Calculated properties

1. N vacancy near the interface of SiO2 deposited on the polar faces of GaN, 3.9 Å into the GaN from interface 1, the Ga face, (0001), of GaN against SiO2, at a site bonded to 4 Ga: HSE06 (remark: one site in one model; a metastable level; not converged with the cell's size; this method missed its lab check) defect transition level (+3/+2) above EV of GaN 0.57 eV, depth of the (+3/+2) level below the GaN conduction band minimum 2.64 eV, thermodynamic charge-state transition energy (+3/+2) measured from the valence band top of amorphous SiO2 1.59 eV, trap depth below the conduction band of amorphous SiO2, +3/+2 transition 5.88 eV
2. an O vacancy near the interface of Al2O3 on GaN(0001), 1.1 Å into the amorphous Al2O3 from interface 2, the N face, (000-1), of GaN against Al2O3, at a site bonded to 3 Al: HISS (remark: one site in one model; one charge is only metastable; the glass itself may hold the carrier; the defect moves or rebonds away from this site; not converged with the cell's size; the same calculation in HSE06 missed its lab check) defect transition level (-1/-2) above EV of GaN 4.61 eV